Computed values

Th3LiAsO5 (R-3m) / r²SCAN / formation energy: -3.42 eV/atom
K2PoI6 (Fm-3m) / r2SCAN+rVV10 / volume: 44.0 Å³/atom
HfCa2S4 (Cmmm), carriers: electrons / a calculation of masses (PBEsol's bands fitted to HSE06's, without spin-orbit coupling) / electron mass in HSE06, in the lightest direction: 0.25 mₑ / electron mass in HSE06, in the heaviest direction: 2.00 mₑ / density-of-states mass of the electrons in HSE06: 0.74 mₑ / assured density-of-states mass of the electrons in HSE06: 0.73 mₑ / complexity factor of the electrons in HSE06: 1.7 / assured complexity factor of the electrons in HSE06: 1.6
FeNi7O8 (Fm-3m) / r2SCAN+U / largest atomic moment: 3.42 μB / magnetisation: 0.16 T / lead of parallel spins over the best other order: -101 meV per magnetic atom